Computed values

Formula & Symmetry & System & Method & Formation energy per atom [eV/atom] \\
\hline
Ga4Se3S & C2/m & sheet, 1 layer & rVV10 & -0.54 \\